hybrid DFT (HSE06) run on F6 Na2 Th1 (P321), neutral vacancy on the Na sublattice, supercell size: 27 atoms finished: computed maximum gap around the Fermi energy = 8.816 eV, computed HOMO-LUMO gap = 0.000 eV, total spin moment per cell = 1 μB, maximum local spin moment = 0.131 μB